DFT results

| Compound | Space group | Method | Theoretical band gap [eV] |
|---|---|---|---|
| Cu6Zn9Te2 | P-4m2 | HSE | 0.00 |
| BaZrNbSe5 | P-6 | r²SCAN | 0.00 |
| CaCr6Sn | R-3 | r²SCAN | 0.00 |
| TiMo6Mn | R-3m | GGA-PBEsol | 0.00 |
| Fe8CoP | P63/mmc | r²SCAN | 0.00 |
| Ti3MnC | P4/nmm | r²SCAN | 0.00 |
| BaMg2Sn | Cmcm | r²SCAN | 0.00 |
| C14H6N6Se | P21 | r2SCAN+D4 | 0.87 |